Calculated properties

NbTiHfN<sub>3</sub> in I4mm was studied in PBEsol, where its lowest optical phonon at the zone centre (negative if imaginary) equals 131.9 cm⁻¹.